compound  system  theory  remark  result
rutile TiO$_{2}$ with 2 Ti replaced by Al and 1 oxygen vacancy in a supercell of 8 formula units  lowest-energy configuration found, (110) film epitaxially strained to MoO$_{2}$, space group P1, ideal rutile axes with a ≤ b, single domain at 0 K and constant strain  PBEsol  the same calculation in r2SCAN+rVV10 missed its lab check; the field probably drives it into or near another form; the cell is polar, so this may be a frozen ferroelectric's response; undoped rutile TiO2 comes out much too soft  out-of-plane dielectric constant between fields of ±1 MV/cm 100; out-of-plane induced polarization at 1 MV/cm (stiffer sense) 4.18 μC/cm²; out-of-plane energy storage density at 1 MV/cm (stiffer polarity) 1.90 J/cm³
(111)-oriented SrTiO$_{3}$/BaTiO$_{3}$ perovskite superlattice  single R3m domain at 0 K, 1 then 1 cation planes repeated, cell clamped at its stress-free dimensions, pseudocubic axes c ≥ b ≥ a  LDA  the same calculation in r2SCAN+rVV10 missed its lab check; seems to include a switch that may be irreversible; the cell is polar, so this may be a frozen ferroelectric's response; omits the quantum motion that keeps real SrTiO3 non-polar  secant permittivity along the layer normal between ±1 MV/cm 330; polarization induced by 1 MV/cm (normal to the layers, in the stiffer sense) 8.22 μC/cm²; energy density stored at 1 MV/cm (normal to the layers, in the stiffer sense) 3.61 J/cm³; polarization induced by 1 MV/cm (normal to the layers, in the softer sense) 50.03 μC/cm²; energy density stored at 1 MV/cm (normal to the layers, in the softer sense) 3.73 J/cm³
a (111) superlattice of rock-salt SrO and BaO  2 and 1 cation planes in turn, stress-free, space group P-3m1, pseudocubic axes a ≤ b ≤ c, single domain at 0 K and fixed strain  LDA  not checked against measurements  secant permittivity along the layer normal between ±1 MV/cm 26.5; P(1 MV/cm) − P(0) normal to the layers 2.26 μC/cm²; energy-storage density W at E = 1 MV/cm (E ⊥ layers) 1.14 J/cm³
rutile polymorph of TiO$_{2}$  (110) film clamped to the lattice of MoO2, space group Imma, the ideal rutile cell's axes a ≤ b, single domain at 0 K and fixed strain  LDA  the same calculation in r2SCAN+rVV10 missed its lab check; undoped rutile TiO2 comes out much too soft  out-of-plane dielectric constant between fields of ±1 MV/cm 62.2; electric-field-induced polarisation normal to the film plane at 1 MV/cm 5.42 μC/cm²; capacitive energy density at 1 MV/cm (E ⊥ film plane) 2.67 J/cm³
rutile TiO$_{2}$ with 2 Ti replaced by Al and 1 oxygen vacancy in a supercell of 16 formula units  lowest arrangement found, (100) film at -1% biaxial strain, space group Cm, the ideal rutile cell's axes, single domain at 0 K and fixed strain  r²SCAN+rVV10 with PBEsol's Born charges and ε∞  this method missed its lab check; the rutile cell can't hold a distortion that may lower it; undoped rutile TiO2 comes out much too soft  out-of-plane dielectric constant between fields of ±1 MV/cm 80.1; out-of-plane induced polarization at 1 MV/cm (stiffer sense) 6.69 μC/cm²; out-of-plane energy storage density at 1 MV/cm (stiffer polarity) 3.19 J/cm³
Sr-site-substituted SrTiO$_{3}$ in the perovskite structure (1 Ba per 8 f.u.)  sp. gr. R3m, zero-stress lattice held fixed, one domain at 0 K, pseudocubic a, b, c from shortest to longest  r²SCAN+rVV10 with PBEsol's Born charges and ε∞  this method missed its lab check; functionals disagree on how polar it is; seems to include a switch that may be irreversible; the cell is polar, so this may be a frozen ferroelectric's response; omits the quantum motion that keeps real SrTiO3 non-polar  differential permittivity along c averaged over fields from −1 to +1 MV/cm 253; change in c-axis polarization on applying 1 MV/cm along c with the stiffer polarity 11.41 μC/cm²; stored energy density at 1 MV/cm along c (stiffer field polarity) 4.48 J/cm³; dielectric polarization induced by a c-axis bias of 1 MV/cm of the softer polarity 33.19 μC/cm²; energy storage density at 1 MV/cm in the softer direction along the c axis 4.80 J/cm³
Zr-doped anatase TiO$_{2}$ (1 Zr replacing Ti per 8 f.u.)  (001) film at -2% biaxial strain, space group P1, the ideal anatase cell's axes a ≤ b, single domain at 0 K and fixed strain  r²SCAN+rVV10 with PBEsol's Born charges and ε∞  this method missed its lab check  out-of-plane dielectric constant between fields of ±1 MV/cm 25.8; out-of-plane induced polarization at 1 MV/cm (stiffer sense) 2.20 μC/cm²; out-of-plane energy storage density at 1 MV/cm (stiffer polarity) 1.09 J/cm³
Ti-site-substituted SrTiO$_{3}$ in the perovskite structure (1 Hf per 4 f.u.)  epitaxial (001) film, +2% misfit strain, single-domain P1 phase, pseudocubic frame with a ≤ b, at 0 K and constant strain  r²SCAN+rVV10 with PBEsol's Born charges and ε∞  this method missed its lab check; for one orientation of the dopants; seems to include a switch that may be irreversible; the cell is polar, so this may be a frozen ferroelectric's response; omits the quantum motion that keeps real SrTiO3 non-polar  out-of-plane dielectric constant between fields of ±1 MV/cm 146; out-of-plane induced polarization at 1 MV/cm (stiffer sense) 5.65 μC/cm²; out-of-plane energy storage density at 1 MV/cm (stiffer polarity) 2.51 J/cm³